Task: estimate the DFT (r2SCAN) result for ScZr2Ge2 (space group P4/mbm).
Answer: net magnetization 0.17 μB per atom

Task: estimate the DFT (r2SCAN) result for RhNbO4 (rhodium niobium oxide) (space group I4_1md, No. 109).
Answer: net magnetization 0.00 μB per atom

Q: What does r²SCAN+U give for Ca2VO4 (calcium vanadium oxide) (space group Pnma, No. 62) (remark: the magnetic order is undecided)?
A: The net magnetization is 0.00 μB per atom.

Q: What does r²SCAN+U give for ZnMnO3 (space group R-3)?
A: The net magnetization is 0.60 μB per atom.

Q: What does HSE06+D3 give for NaSnF3 (sodium tin fluoride) (space group P6_3mc, No. 186)?
A: The net magnetization is 0.00 μB per atom.

Task: estimate the DFT (r2SCAN) result for NpPt2Si2 (neptunium platinum silicide) (space group I4/mmm, No. 139).
Answer: net magnetization 0.00 μB per atom

Q: What does r²SCANh give for CuPt-ordered AlGaAs2?
A: The net magnetization is 0.00 μB per atom.

Q: What does DFT (r2SCAN) give for the Li-Nb-Ir-Sn compound LiNbIrSn (space group F-43m, No. 216)?
A: The net magnetization is 0.25 μB per atom.

Q: What does r²SCAN+D4 give for IrSeBr (space group P6_3mc, No. 186)?
A: The net magnetization is 0.00 μB per atom.

Q: What does DFT (PBE) give for Zr2Be3Si (zirconium beryllium silicide) (space group P6_3/mmc, No. 194)?
A: The net magnetization is 0.00 μB per atom.

Task: estimate the DFT (r2SCAN) result for SrCaZr2O6 (strontium calcium zirconium oxide) (space group P2_1/m, No. 11).
Answer: net magnetization 0.00 μB per atom

Task: estimate the DFT (r2SCAN) result for Th2Rh5B4 (thorium rhodium boride) (space group Fmmm, No. 69).
Answer: net magnetization 0.00 μB per atom

Task: estimate the hybrid DFT (HSE06) result for cubic perovskite NbSrO3 (space group Pm-3m, No. 221).
Answer: net magnetization 0.00 μB per atom

Task: estimate the DFT (r2SCAN) result for TeSeO6 (space group R-3).
Answer: net magnetization 0.00 μB per atom

Q: What does HSEsol give for BeGa2S4 (beryllium gallium sulfide) (space group I-4, No. 82)?
A: The net magnetization is 0.00 μB per atom.

Task: estimate the DFT (r2SCAN) result for Ca3NpSi4 (calcium neptunium silicide) (space group Pmm2, No. 25).
Answer: net magnetization 0.00 μB per atom

Task: estimate the DFT (r2SCAN) result for YRu2As2 (yttrium ruthenium arsenide) (space group I4/mmm, No. 139).
Answer: net magnetization 0.00 μB per atom

Q: What does HSEsol give for LiLuO2 (lithium lutetium oxide) (space group I4_1/amd, No. 141)?
A: The net magnetization is 0.00 μB per atom.

Task: estimate the DFT (r2SCAN) result for SrCu2PdO4 (space group P42/mmc).
Answer: net magnetization 0.00 μB per atom

Q: What does r²SCANh give for Hf7Sn3O20 (space group Pc)?
A: The net magnetization is 0.00 μB per atom.

Task: estimate the DFT (r2SCAN) result for HgIn2Te4 (mercury indium telluride) (space group I-42m, No. 121).
Answer: net magnetization 0.00 μB per atom

Task: estimate the DFT (r2SCAN) result for TlFeSe2 (thallium iron selenide) (space group C2/m, No. 12).
Answer: net magnetization 0.00 μB per atom

Q: What does r²SCAN+rVV10 give for Cs3AgGe4 (cesium silver germanide) (space group Pmmn, No. 59)?
A: The net magnetization is 0.00 μB per atom.

Q: What does hybrid DFT (HSE06) give for Mn2Ca3N2F4 (space group Immm, No. 71)?
A: The net magnetization is 0.00 μB per atom.